DFT results

Task: estimate the r²SCAN result for SrSc4Si5O17 in P21/m.
Answer: mean atomic volume 11.8 Å3/atom

Task: estimate the r²SCAN result for La3Au3Zn8 in Immm.
Answer: mean atomic volume 19.7 Å3/atom